Calculated properties

gas-phase dissociative ionization e⁻ + SnCl2(NMe2) → SnCl(NMe2)⁺ + Cl + 2 e⁻
functional: B2GP-PLYP-D3(BJ)//ωB97X-D3(BJ)
remark: not checked against measurements; a structure keeps a stray imaginary mode
E<sub>th</sub> (thermochemical, 0 K): 10.00 eV

molybdenum disilicide (MoSi<sub>2</sub>) in #139, self-supporting film (orientation (001), thickness 1.17 nm), 9 atomic layers, Si termination top and bottom, bulk-truncated d<sub>12</sub>(Si–Mo) = 1.29 Å, ordered F adatoms (9.7 nm⁻²) on the top face only, 300 K, I ∥ [010]
functional: r2SCAN
remark: not checked against measurements
conductance per unit width in the ballistic limit (Fermi energy shifted by -0.2 eV): 6.01 G₀/nm
conductance per unit width in the ballistic limit (Fermi energy shifted by -0.1 eV): 5.41 G₀/nm
conductance per unit width in the ballistic limit (Fermi energy shifted by +0.1 eV): 5.29 G₀/nm
conductance per unit width in the ballistic limit (Fermi energy shifted by +0.2 eV): 5.38 G₀/nm

aqueous cleavage of the Si-C bond of Si(OH)3-C≡CH (a cluster model of a low-k film, as made or after a plasma) by OH⁻, with 3 extra explicit water molecules and 1 M etchant, via an associative route
functional: PBE0-D3(BJ)/SMD//B3LYP-D4
remark: this method missed its lab check
Gibbs free energy barrier at 25 °C (largest rise from the reactants or any preceding minimum): 64.0 kJ/mol
log10 of the per-bond transition state theory rate in s⁻¹ at 25 °C in 1 M etchant: 1.6

Si(100)-(2×1) with two F atoms per dimer, one at each end, Cl atom (bonded to Si of the surface; one of 2 alike) of reacted Cl2 (split into 2 × Cl (on Si)), at a coverage of 0.85/nm²
functional: r²SCAN ΔSCF on r²SCAN+rVV10 geometries
remark: not checked against measurements; other products may be lower
Cl 2p3/2 CLS vs. Cl-bonded Cl in gas-phase Cl<sub>2</sub>: -2.51 eV
Cl 2p3/2 core-level shift in the initial-state approximation (referenced to Cl bonded to Cl in gas-phase Cl<sub>2</sub>): -0.28 eV
final-state effect on the chlorine 2p3/2 core-level shift from chlorine bonded to another Cl atom in an isolated Cl<sub>2</sub> molecule: -2.23 eV

neutral Zn atom interacting with a neutral In atom in vacuum, most stable electronic state found
functional: scalar-relativistic r²SCAN
energy separation of the two lowest-lying electronic configurations found at an internuclear distance of 0.8 Å: 0.66 eV
energy separation of the two lowest-lying electronic configurations found at an internuclear distance of 1 Å: 0.44 eV
energy separation of the two lowest-lying electronic configurations found at an internuclear distance of 1.3 Å: 0.70 eV
energy separation of the two lowest-lying electronic configurations found at an internuclear distance of 1.4 Å: 0.34 eV
energy separation of the two lowest-lying electronic configurations found at an internuclear distance of 1.5 Å: 0.03 eV
energy separation of the two lowest-lying electronic configurations found at an internuclear distance of 1.6 Å: 0.24 eV

otherwise clean Si(001)-2×1, reaction PH2* → PH* + H* (decomposition of an adsorbed fragment; the group's H moves to a surface Si atom that is two bonds from its site, and its P atom bonds to a surface Si atom that is two bonds from its site) at the two atoms of one dimer (Ge-PH2 and Ge-H), 2.36 nm² cell
functional: RPBE//r²SCAN+rVV10
remark: not checked against measurements; a bare dimer is flat rather than buckled in some state
net energy change on reaction, ΔE: -0.13 eV
E<sub>rxn</sub> to the product, at the best site located: -0.54 eV

substitutional Ag on the Ru site in amorphous Ru<sub>37</sub>Ta<sub>37</sub>N<sub>26</sub>, mean value over the sites sampled
functional: r2SCAN
remark: not checked against measurements; a learned potential made the glass; only 2 sites gave a value
E<sub>sub</sub> with μ_Ag and μ_Ru set to the bulk elements: 1.39 eV

zirconium trialuminide (Al<sub>3</sub>Zr) in #139, V<sub>Al</sub>, Al sublattice 4d, Strukturbericht D0_23
functional: RPBE + dilute-defect thermodynamics
remark: not checked against measurements
effective defect formation energy in the stoichiometric compound at low temperature: 1.88 eV